Simulation summary

- BaV4O9 (P4/n, No. 85): r2SCAN+U largest atomic magnetic moment 0.70 Bohr magnetons, volume magnetization μ_0M 0.00 T, E(lowest non-FM order) − E(FM) -2 meV per magnetic atom